Au6CdPb [Pmm2]
functional: hybrid DFT (HSE06)
density of states within about 0.2 eV of the Fermi energy: 0.295 states/eV per atom
shear modulus (VRH average): 14.56 GPa
Hill Young's modulus E_H: 41.38 GPa
ν (Hill average): 0.421
longitudinal sound speed in the polycrystalline material: 2.572 km s⁻¹
shear sound speed (polycrystalline): 0.950 km s⁻¹

tetragonal Al2MgSe4 [P-42m, tetragonal], atomic ordering with P222 symmetry
functional: B1WC
remark: doubtful: it includes the strain energy of another functional's geometry
ΔE relative to the P-42m configuration: 0.016 meV per atom